SiHF2 adsorbed on Ir(211) / optB88-vdW//rev-vdW-DF2 (remark: the same calculation in rev-vdW-DF2 missed its lab check) / formation energy taking HF(g), SiH₄(g) and H₂(g) as reference states: -4.00 eV
an O vacancy in amorphous In-Ga-Zn oxide (In:Ga:Zn = 2:3:1), mean over 3 sites with 2 In + 1 Ga around the O site, Fermi level at the conduction band minimum, against ½O2 / HSE06 hybrid DFT (remark: a learned potential made the glass; not checked against measurements; some of its traps are shallow in r2SCAN, and may ionise in a larger cell) / E_f (q = 0): 2.98 eV